First-principles data

With LAK on r²SCAN geometries, we obtain for an O atom (bonded to 2 In and 1 Zn; 3.49 Å from the defect) at an O vacancy holding one H (charge -1; as H on metal; the missing O was bonded to 1 In and 3 Zn; nearest metals In at 1.6 Å, In at 1.8 Å, Zn at 2.0 Å, Zn at 3.6 Å and In at 3.9 Å) in InGaZnO<sub>4</sub> quenched into the amorphous state at 270 K ps⁻¹ (remark: such values missed their lab check; a learned potential made the glass; metals trap two of the electrons, and in HSE06 such forms are almost never as stable as charge +1; includes a lasting rearrangement of the glass) a quadrupole coupling C_Q of ¹⁷O of 4.85 MHz.